According to LDA, orthorhombic Ni₄HfScSi₂ [Amm2, No. 38] has an average DOS within approximately ±0.2 eV of the Fermi level of 0.506 states/eV per atom. At the r²SCAN level, trigonal Al₂Pt₃Ni₂Nb [P3m1, No. 156] shows an average DOS within approximately ±0.2 eV of the Fermi level of 0.498 states/eV per atom.